At the r²SCAN level, hexagonal Sc2GaAlO6 (P-6m2, no. 187) (-0.75% [1-100] uniaxial strain) shows a mean electron mass of 0.58 electron masses. At the PBEsol level, cubic CsTlCl3 (Fm-3m, no. 225) shows a mean electron mass of 0.26 electron masses.